When LiSrBi (space group P4/nmm, #129) is calculated with DFT-PBEsol, the hole mass (harmonic mean over directions) is 0.151 m_e, the shear modulus (Hill average) is 22.46 GPa, the Young's modulus (Hill average) is 54.61 GPa, the elastic constant C11 is 69.51 GPa and the elastic constant C12 is 12.30 GPa.
When Pb_Al in IrCuAl₂ (space group Fm-3m, #225) (1 out of 16) is calculated with DFT-PBEsol (remark: doubtful), the substitution energy is 3.24 eV.
When TiTe₄ (space group P4/mcc, #124) is calculated with rev-vdW-DF2, the density of states within about 0.4 eV of the Fermi level is 0.346 states/eV per atom.
When InAl₄Sb₅ (space group Imm2, #44) is calculated with GW (G₀W₀@r2SCAN), the median energy of the optical transitions is 4.165 eV.